Calculated properties

PET-OMat-S (machine-learned potential) gives Ru₄Ag₂CuNi₅ (No. 8) (ordered, space group Cm, 33% unlike pairs) an E_f of 0.40 eV atom⁻¹.
DFT (r2SCAN) predicts that TiZr₆Bi (No. 147) has an electronic DOS in a window of about ±0.4 eV centered on the Fermi energy of 1.286 states/eV per atom and an energy difference ΔE with respect to the Pm-3 ordered configuration of -0.682 meV atom⁻¹.
DFT (r2SCAN) predicts that LuInSe₂ (No. 166) has a Debye temperature from elastic constants of 208.5 K.
hybrid DFT (HSE06) predicts that Mg₅Zn (No. 38) has an electronic DOS in a window of about ±0.2 eV centered on the Fermi energy of 0.325 states/eV per atom.